Formula, Case, Method, Remark, ΔE_vac relative to the adsorbate-free surface [eV]
α-cristobalite SiO2(101) with 4.9 single silanols per nm², "adsorbed product of the step O-Hf(NEtMe)3* + glycol → O-Hf(NEtMe)2(OCH2CH2OH)* + HNEtMe (earlier: Hf(NEtMe)4 binds at O-H and loses NEtMe as HNEtMe), coverage 0.61 per nm²", r2SCAN on r2SCAN+rVV10 geometries, the product may have lower forms, -0.71